Simulation summary

We ran MS0 on RbNaCdSnS4 [I-4] and found that its reciprocal of the direction-averaged inverse hole effective mass is 1.178 m_0.

We ran r²SCAN on Na₂MgH₄ [I4/mmm] (remark: doubtful) and found that its reciprocal of the direction-averaged inverse hole effective mass is 1.037 m_0.

We ran PBEsol on GaPSSe3 [P1] and found that its reciprocal of the direction-averaged inverse hole effective mass is 0.594 m_0, its Hill shear modulus is 14.71 GPa, its E_Hill is 36.03 GPa, its Hill-averaged Poisson ratio is 0.225 and its longitudinal wave speed cL in a polycrystal is 3.156 km/s.

We ran PBEsol on YPdAs [F-43m] and found that its reciprocal of the direction-averaged inverse hole effective mass is 0.103 m_0, its Hill shear modulus is 39.96 GPa, its E_Hill is 106.5 GPa, its c11 is 149.3 GPa and its c12 is 84.43 GPa.

When Mg₂In₂IBr₃Cl₂ [Fmmm] is calculated with MS2, the reciprocal of the direction-averaged inverse hole effective mass is 0.536 m_0.

When Mg2Cd2HgTe5 [R3m] is calculated with TASK, the reciprocal of the direction-averaged inverse hole effective mass is 0.280 m_0.

We ran r²SCAN on Cs₂HgGeCl₆ [Fm3̄m] and found that its reciprocal of the direction-averaged inverse hole effective mass is 0.497 m_0.

When Rb₂Na₃LiH₆ [C2] is calculated with r²SCAN, the reciprocal of the direction-averaged inverse hole effective mass is 1.293 m_0 and the ω_max(Γ) of the simulation cell is 1012 cm^-1.